Calculated properties

We ran GGA-PBEsol on the band of the Si-H stretch of SiH bonded to three Si (2 modes per cell) at the reacting site before the step Si-H* + HfBr4 → Si-HfBr3* + HBr on (2×1)-reconstructed Si(100) surface with each dimer atom capped by a single H (1.2 nm² cell) and found that its mean length of the stretching bonds is 1.506 Å.
When the band of the symmetric C-H stretch of CH3 bonded to O (2 modes per cell) at the reacting site after the step O-H* + Si(nPr)(OMe)3 → O-Si(nPr)(OMe)2* + MeOH on OH-terminated amorphous SiO₂ (4.1 OH nm⁻²) (1.5 nm² cell) is calculated with r2SCAN+rVV10 (remark: one small patch, and a learned potential made the glass; the product may have lower forms), the mean length of the stretching bonds is 1.093 Å and the Cartesian force constant between the bond's two atoms (along the bond) is 30.0 eV/Å².